Simulation summary

- gas-phase dissociative ionization e⁻ + MeCN → CN + CH3⁺ + 2 e⁻, parent molecule: acetonitrile: ωB97M-V//ωB97X-D3(BJ) thermodynamic threshold energy at 0 K 15.27 eV
- the gas-phase dissociative ionization e⁻ + BMeBr → BBr + CH3⁺ + 2 e⁻: r²SCAN-D4//ωB97X-D3(BJ) (remark: not checked against measurements) thermodynamic threshold energy at 0 K 13.20 eV
- gas-phase ion-pair formation e⁻ + TiCl3(OSiMe3) → TiCl2(OSiMe3)⁺ (rearranged) + Cl⁻ + e⁻: PBE0-D3(BJ)//ωB97X-D3(BJ) (remark: not checked against measurements) thermodynamic threshold energy at 0 K 7.94 eV
- gas-phase dissociative ionization e⁻ + SiMe2Br → SiMeBr⁺ + CH3 + 2 e⁻: CCSD(T)//ωB97X-D3(BJ) (remark: not checked against measurements) thermodynamic threshold energy at 0 K 10.88 eV